{"compound": "Pb2NbSnO6", "space_group": "No. 99", "method": "DFT (PBEsol)", "formation enthalpy [eV per atom]": -1.79}
{"compound": "MgCr2Se4", "space_group": "No. 227", "method": "PET-OMat-S (machine-learned potential)", "formation enthalpy [eV per atom]": -0.74}
{"compound": "Re4S3Te5", "space_group": "No. 156", "method": "rev-vdW-DF2", "formation enthalpy [eV per atom]": 0.07}
{"compound": "In3B5As8", "space_group": "No. 6", "method": "revTPSS", "remark": "doubtful: it includes the strain energy of another functional's geometry", "formation enthalpy [eV per atom]": 0.25}
{"compound": "NbSSe", "space_group": "No. 160", "method": "DFT (PBE)", "remark": "doubtful: it includes the strain energy of another functional's geometry", "formation enthalpy [eV per atom]": -0.95}
{"compound": "In3GaNAs3", "space_group": "Pmm2", "method": "MACE-MPA-0 (machine-learned potential)", "formation enthalpy [eV per atom]": -0.07}
{"compound": "GaAlAs2", "space_group": "No. 156", "method": "SevenNet-l3i5 (machine-learned potential)", "formation enthalpy [eV per atom]": -0.42}
{"compound": "TiMoSi4", "space_group": "No. 13", "method": "DFT (PBEsol)", "formation enthalpy [eV per atom]": -0.59}
{"compound": "BaPbZr2O6", "space_group": "No. 121", "method": "DFT (r2SCAN)", "formation enthalpy [eV per atom]": -3.14}
{"compound": "Ga2AlBi3", "space_group": "No. 119", "method": "PW91", "remark": "doubtful: it includes the strain energy of another functional's geometry", "formation enthalpy [eV per atom]": 0.00}
{"compound": "Li4NaF5", "space_group": "No. 139", "method": "DFT (PBEsol)", "formation enthalpy [eV per atom]": -2.86}
{"compound": "Tl2YAuCl6", "space_group": "Fm-3m", "method": "PET-MAD-S 1.6 (machine-learned potential)", "formation enthalpy [eV per atom]": -1.49}
{"compound": "Ge2Al2Se5", "space_group": "No. 164", "method": "rev-vdW-DF2", "formation enthalpy [eV per atom]": -0.56}
{"compound": "Cu2ZrPd", "space_group": "P4/mmm", "method": "DFT (PBEsol)", "formation enthalpy [eV per atom]": -0.14}
{"compound": "TiMoC2", "space_group": "P4/mmm", "method": "DFT-LDA", "remark": "doubtful: it includes the strain energy of another functional's geometry", "formation enthalpy [eV per atom]": -0.52}
{"compound": "cubic barium yttrium tantalate", "method": "WC", "remark": "doubtful: it includes the strain energy of another functional's geometry", "formation enthalpy [eV per atom]": -3.25}